[r2SCAN] Mg2CdZnS4 in No. 121: interband spacing to the next-higher band at the electron band edge = 1.12 eV, smallest energy separation to the next band among states near the valence band maximum = 0.00 eV, smallest principal effective mass of holes = 1.11 m₀, maximum eigenvalue of the hole effective-mass tensor = 1.27 m₀, energy separation between the VBM and the opposite-spin valence band edge = 0.00 eV, separation ΔE between the top valence band and the next lower band at the hole band edge = 0.00 eV
[r2SCAN] Mg2Pt5Ge(110) slab in No. 65: surface formation energy = 1.66 J m⁻²
[DD-r2SCANH with spin-orbit coupling] BaSi6ON8 in No. 44: offset of the lowest direct gap above the band gap computed with DD-r²SCANH = 0.10 eV
[r2SCAN] Mn4FeGa(001) slab in No. 12: meta-GGA (r2SCAN) adsorption energy for *H = -0.63 eV, meta-GGA (r2SCAN) adsorption energy for *N = -1.61 eV, r2SCAN-calculated ΔΔE_ads(H − N) = 0.98 eV
[r2SCAN] Cr3Al2C in No. 213, NM calculation: cell volume per atom = 11.1 Å3/atom
[r2SCAN] cadmium orthogermanate in No. 148: heat of formation = -1.50 eV per atom
[r2SCAN] NiCu2Zn(111) slab in No. 123, NM calculation: electron work function = 4.84 eV
[r2SCAN+U] Mn2O(BO3) in No. 14: cell volume per atom = 10.3 Å3/atom
[RPBE] HfZrSb(001) slab in No. 139 (remark: on (001), next to Zr): dissociative adsorption barrier of gas-phase H2O (RPBE) = 0.40 eV, RPBE activation energy for H2O* dissociation = 0.81 eV, RPBE energy of the H2O dissociation transition state relative to the gas-phase molecule and clean surface = 0.40 eV, RPBE dissociative adsorption energy of H2O (adjacent fragments) = -1.16 eV
[r2SCAN+rVV10] Ga2SiSe(110) slab in No. 122 (remark: about 0.5 eV less on a face of like energy): depth of the conduction band minimum below the vacuum level in semilocal DFT = 3.80 eV, semilocal ionization energy = 5.21 eV
[r2SCAN+rVV10] Sc5Ge2(11-3) slab in No. 15: surface formation energy = 1.54 J m⁻²
[r2SCAN] M-LiTa3O8(010) slab: surface formation energy = 1.21 J m⁻²